First-principles data

1. aqueous [Ru(C2H3N)(H2O)5]³⁺, octahedral, doublet, ligand bound by 1 N; ligand, in any protonation state: acetonitrile: B3LYP-D4/C-PCM with 12 explicit outer waters mean bond length from Ru to the ligand's N 1.989 Å, mean bond length from Ru to water 2.045 Å, number of hydrogen bonds donated to the outer waters 10, number of hydrogen bonds accepted from the outer waters 1
2. aqueous [Ru(NCS)(H₂O)₅]²⁺ ion, octahedral, doublet, ligand bound by 1 N; ligand, in any protonation state: thiocyanate: B3LYP-D4/C-PCM with 12 explicit outer waters mean bond length from Ru to the ligand's N 1.951 Å, mean bond length from Ru to water 2.077 Å, number of hydrogen bonds donated to the outer waters 10, number of hydrogen bonds accepted from the outer waters 1